DFT results

crystal & space group & system & theory & remark & result \\
\hline
baddeleyite-type HfO2 & - & O_i-W_Hf complex, global-minimum configuration found for each charge state & r2SCAN & not checked against measurements & ΔV_rel (q = -1, E_F = E_V) -2.2 Å^3; relaxation volume ΔV_rel of the -1 charge state, Fermi energy at the conduction band edge -3.1 Å^3 \\
ZnO & - & point defect P_Zn, global-minimum configuration found for each charge state & r2SCAN & not checked against measurements & ΔV_rel (q = +3, E_F = E_V) 11.7 Å^3; relaxation volume ΔV_rel of the +3 charge state, Fermi energy at the conduction band edge 16.6 Å^3; dE_f/dε_∥ ((001) biaxial strain, tension positive, charge state +3, E_F = E_VBM) -147 meV/%; strain derivative of the defect formation energy under uniaxial tension along [100], charge state +3, Fermi level at the VBM -39 meV/% \\
alpha-Al2O3 & R-3c & P on Al's site, in its lowest form at each charge & DD-r2SCAN & not checked against measurements & ΔV_rel (q = +2, E_F = E_V) -2.2 Å^3; relaxation volume ΔV_rel of the +2 charge state, Fermi energy at the conduction band edge 13.9 Å^3; dE_f/dε_∥ ((001) biaxial strain, tension positive, charge state +2, E_F = E_VBM) 240 meV/%; strain derivative of the defect formation energy under uniaxial tension along [100], charge state +2, Fermi level at the VBM 85 meV/% \\
CoSi & P213 & point defect C_i & r2SCAN & - & defect relaxation volume (216-site supercell) 11.2 Å^3; nearest defect atom–Si distance 1.74 Å; QTAIM charge of the C defect atom -2.06 e \\
rutile GeO2 & P42/mnm & Va_O-N_O complex, in the lowest-energy configuration along its migration path & PBEsol & a rival form or path lies close; not checked against measurements & ΔV_rel (q = +1, E_F = E_V) 3.7 Å^3; relaxation volume ΔV_rel of the +1 charge state, Fermi energy at the conduction band edge 11.9 Å^3 \\
monoclinic Ga2O3 & - & point defect C_i, in the lowest-energy configuration along its migration path & PBEsol & not checked against measurements & relaxation volume of the defect with charge 0 13.1 Å^3 \\
MgO & Fm-3m & N on O's site next to a vacancy of Mg, in its lowest form at each charge & HSE06 & not checked against measurements & ΔV_rel (q = -2, E_F = E_V) 7.4 Å^3; relaxation volume ΔV_rel of the -2 charge state, Fermi energy at the conduction band edge -13.3 Å^3 \\
GaP & - & point defect Va_P, global-minimum configuration found for each charge state & r2SCAN & not checked against measurements & ΔV_rel (q = +3, E_F = E_V) 21.5 Å^3; relaxation volume ΔV_rel of the +3 charge state, Fermi energy at the conduction band edge 12.3 Å^3; dE_f/dε_∥ ((001) biaxial strain, tension positive, charge state +3, E_F = E_VBM) -135 meV/%; strain derivative of the defect formation energy under uniaxial tension along [110], charge state +3, Fermi level at the VBM -66 meV/% \\